First-principles data

crystal, symmetry, case, functional, remark, result
magnesia, "Fm-3m, No. 225", "substitutional vanadium on the Mg site, lowest-energy configuration for each charge state", DFT (r2SCAN), not checked against measurements, "relaxation volume in charge state +2 with the Fermi level at the valence band maximum 2.1 Å³; relaxation volume for q = +2, EF at the CBM 21.7 Å³"
sapphire (aluminium oxide), -, "substitutional F on the O site complexed with substitutional La on the Al site, lowest-energy configuration for each charge state", DD-r2SCAN, not checked against measurements, "relaxation volume in charge state +1 with the Fermi level at the valence band maximum 19.1 Å³; relaxation volume for q = +1, EF at the CBM 27.1 Å³; slope of defect formation energy vs. (001) biaxial tensile strain, charge state +1, Fermi level at VBM -587 meV/%; lowest slope of formation energy vs. tensile strain among defect orientations, uniaxial stress along [100], charge +1, Fermi level at the valence band maximum -216 meV/%; max ∂E_form/∂ε for [100] uniaxial stress, tension positive, maximum taken over orientations, charge state q = +1, εF = VBM -193 meV/%"
monoclinic hafnium dioxide, "P21/c, No. 14", "substitutional C on the O site complexed with substitutional S on the O site, lowest-energy configuration for each charge state", DFT (r2SCAN), not checked against measurements, "relaxation volume in charge state -2 with the Fermi level at the valence band maximum 13.1 Å³; relaxation volume for q = -2, EF at the CBM 11.4 Å³; slope of defect formation energy vs. (001) biaxial tensile strain, charge state -2, Fermi level at VBM -409 meV/%; dE^f/dε under [100] uniaxial tension, charge state -2, EF = EV -145 meV/%"
wurtzite AlN, P63mc, "Ca on Al's site next to Zr on Al's site, in its lowest form at each charge", DD-r2SCAN, not checked against measurements, "relaxation volume in charge state +1 with the Fermi level at the valence band maximum 20.1 Å³; relaxation volume for q = +1, EF at the CBM 27.1 Å³; slope of defect formation energy vs. (001) biaxial tensile strain, charge state +1, Fermi level at VBM -437 meV/%; lowest slope of formation energy vs. tensile strain among defect orientations, uniaxial stress along [100], charge +1, Fermi level at the valence band maximum -174 meV/%; max ∂E_form/∂ε for [100] uniaxial stress, tension positive, maximum taken over orientations, charge state q = +1, εF = VBM -143 meV/%"
rhombohedral LaAlO3, R-3c, "N on O's site next to Si on Al's site, in its lowest form at each charge", DFT (r2SCAN), "rough, as the host's stress is far from linear; not checked against measurements", "relaxation volume in charge state 0 -2.8 Å³; formation energy sensitivity to equibiaxial tensile strain in the (001) plane for the defect with charge 0, ∂E_form/∂ε 67 meV/%; lowest slope of formation energy vs. tensile strain among defect orientations, uniaxial stress along [100], charge 0 -2 meV/%; strain derivative of the defect formation energy for uniaxial stress along [100] (tensile strain positive), charge state 0, maximum over defect orientations 47 meV/%"
zinc-blende gallium(III) arsenide, -, "substitutional Si on the As site complexed with substitutional Si on the As site, lowest-energy configuration for each charge state", hybrid DFT (HSE06), the pair may not be bound, "relaxation volume in charge state -2 with the Fermi level at the valence band maximum -0.4 Å³; relaxation volume for q = -2, EF at the CBM -37.9 Å³; min. slope of formation energy vs. (001) biaxial tensile strain across orientational variants of the defect, q = -2, EF = VBM 0 meV/%; largest (most positive) strain derivative of the formation energy among defect orientations, (001) biaxial tension, charge state -2, Fermi level at the valence band maximum 3 meV/%; lowest slope of formation energy vs. tensile strain among defect orientations, uniaxial stress along [110], charge -2, Fermi level at the valence band maximum 0 meV/%; max ∂E_form/∂ε for [110] uniaxial stress, tension positive, maximum taken over orientations, charge state q = -2, εF = VBM 1 meV/%"
4H-silicon carbide, -, "substitutional Sc on the Si site complexed with a Si-on-C antisite, lowest-energy configuration for each charge state", hybrid DFT (HSE06), not checked against measurements, "relaxation volume in charge state +3 with the Fermi level at the valence band maximum 10.6 Å³; relaxation volume for q = +3, EF at the CBM 11.7 Å³; slope of defect formation energy vs. (001) biaxial tensile strain, charge state +3, Fermi level at VBM -238 meV/%; lowest slope of formation energy vs. tensile strain among defect orientations, uniaxial stress along [100], charge +3, Fermi level at the valence band maximum -157 meV/%; max ∂E_form/∂ε for [100] uniaxial stress, tension positive, maximum taken over orientations, charge state q = +3, εF = VBM 31 meV/%"
alpha-quartz SiO2, P3221, "Zr on Si's site next to interstitial O, in its lowest form at each charge", DD-r2SCAN, not checked against measurements, "relaxation volume in charge state -1 with the Fermi level at the valence band maximum 33.0 Å³; relaxation volume for q = -1, EF at the CBM 12.3 Å³"
HfZrO4, Pc, "La on Zr's site next to a vacancy of O, an ordered alloy, in its lowest form at each charge", DD-r2SCAN, not checked against measurements, "relaxation volume in charge state -1 with the Fermi level at the valence band maximum 9.4 Å³; relaxation volume for q = -1, EF at the CBM 7.3 Å³; slope of defect formation energy vs. (001) biaxial tensile strain, charge state -1, Fermi level at VBM -175 meV/%; dE^f/dε under [100] uniaxial tension, charge state -1, EF = EV -23 meV/%"
monoclinic zirconium oxide, -, "substitutional Sc on the Zr site complexed with an interstitial H atom, lowest-energy configuration for each charge state", DD-r2SCAN, not checked against measurements, "relaxation volume in charge state 0 -1.2 Å³; formation energy sensitivity to equibiaxial tensile strain in the (001) plane for the defect with charge 0, ∂E_form/∂ε -39 meV/%; strain derivative of the defect formation energy under uniaxial tension along [100], charge state 0 -6 meV/%"